Calculated properties

Task: estimate the r²SCAN+rVV10 result for a film of orthorhombic magnesium orthosilicate (100) on wurtz-stannite copper zinc silicon sulfide (110).
Answer: work of separation per unit area 0.609 J/m^2, shortest film–substrate distance 2.14 Å and interface dipole (ID) -1.33 eV

Task: estimate the r²SCAN+rVV10 with HSE06 band edges result for the monoclinic alumina(100)/tetragonal barium titanate (100) interface.
Answer: valence band offset ΔEv (positive if lower in BaTiO₃) 0.0403 eV and conduction band offset ΔEc (positive if lower in BaTiO₃) 3.39 eV

Task: estimate the r²SCAN with HSE06 band edges result for C49-TiSi2 on CdSe(10-10) (remark: this method failed a lab check: a barrier's change between two contacts on one III–V crystal; this method failed a lab check: a barrier's change between two nitrides or other such compounds on Si or Ge).
Answer: ΦBn -0.0433 eV and ΦBp 1.46 eV

Q: What does r²SCAN+rVV10 with HSE06 band edges give for the trigonal magnesium iodide (0001)/hexagonal cadmium selenide (11-20) interface, lattice match 4?
A: The valence band offset ΔEv (positive if lower in CdSe) is -0.716 eV and the conduction band offset ΔEc (positive if lower in CdSe) is 1.97 eV.

Q: What does r²SCAN+rVV10 give for the rock salt-type magnesium oxide (001)–iridium(001) interface (remark: this method failed a lab check: a work of adhesion's change between two substrates)?
A: The interface separation energy is 1.16 J/m^2, the work of adhesion (capped at twice the metal surface energy) is 1.16 J/m^2 and the Young–Dupré contact angle is 132 deg.

Task: estimate the r²SCAN+rVV10 with HSE06 band edges result for the cubic lithium chloride (100)/orthorhombic disilicon dinitride oxide (110) interface.
Answer: valence band offset ΔEv (positive if lower in Si₂N₂O) -0.932 eV and conduction band offset ΔEc (positive if lower in Si₂N₂O) 0.310 eV

Q: What does r²SCAN+rVV10 with HSE06 band edges give for the trigonal hafnium disulfide (0001)/indium monoselenide (0001) [P-6m2] interface?
A: The valence band offset ΔEv (positive if lower in InSe) is -0.888 eV and the conduction band offset ΔEc (positive if lower in InSe) is -0.144 eV.

Task: estimate the r²SCAN+rVV10 with HSE06 band edges result for Cmcm CaSO4(100) on P21/m V2O5(001).
Answer: valence band offset ΔEv (positive if lower in V₂O₅) 1.39 eV and conduction band offset ΔEc (positive if lower in V₂O₅) 6.77 eV

Task: estimate the HSE06+SOC result for the cadmium selenide/Zn₀.₃₁₂₅Mg₀.₆₈₇₅Se₀.₁₈₇₅Te₀.₈₁₂₅ heterojunction grown on ZnTe(001).
Answer: conduction band offset ΔEc (positive if lower in CdSe) 1.37 eV, valence band offset ΔEv (positive if lower in Zn₀.₃₁₂₅Mg₀.₆₈₇₅Se₀.₁₈₇₅Te₀.₈₁₂₅) -0.266 eV, calculated Eg(CdSe) 1.38 eV and calculated Eg(Zn₀.₃₁₂₅Mg₀.₆₈₇₅Se₀.₁₈₇₅Te₀.₈₁₂₅) 2.48 eV

Q: What does r²SCAN+rVV10 give for a film of hexagonal pentatitanium trisilicide (10-10) on tetragonal hafnium oxide (100), lattice match 2?
A: The shortest film–substrate distance is 1.99 Å and the interface dipole (ID) is 1.69 eV.

Task: estimate the r²SCAN+rVV10 result for a film of cubic iron(100) on tetragonal barium orthostannate (001).
Answer: shortest film–substrate distance 2.05 Å and interface dipole (ID) 2.94 eV

Task: estimate the DFT (r2SCAN) result for CsScHf3Zr8N16 (R-3m) (partner: Cu(001)).
Answer: W_adh with Cu(001) (DFT, r²SCAN) 0.03 J/m^2, Wad/W_coh with Cu(001) (r2SCAN) 0.01 and r²SCAN-calculated excess energy per unit area of the interface with Cu(001) 1.89 J/m^2

Q: What does r²SCAN+rVV10 with HSE06 band edges give for the trigonal AgScSe₂(10-12)/monoclinic hexaindium heptasulfide (001) interface?
A: The valence band offset ΔEv (positive if lower in In₆S₇) is 0.425 eV and the conduction band offset ΔEc (positive if lower in In₆S₇) is 1.07 eV.

Task: estimate the r²SCAN+rVV10 result for single-layer molybdenum diselenide contacted by titanium ditelluride.
Answer: energy per unit area to separate the interface into unrelaxed slabs 0.278 J/m^2, monolayer–substrate separation 3.61 Å, contact work function 5.03 eV and vacuum-level shift ΔE_vac upon sheet adsorption -0.0662 eV

Task: estimate the r²SCAN+rVV10 result for a film of tetragonal ditantalum silicide (101) on hexagonal aluminum nitride (10-10) (remark: this method failed a lab check: work of separation).
Answer: work of separation per unit area 2.43 J/m^2

Q: What does r²SCAN+rVV10 with HSE06 band edges give for HfSe2 on MoSe2?
A: The conduction band offset ΔEc (positive if lower in MoSe₂) is -0.906 eV.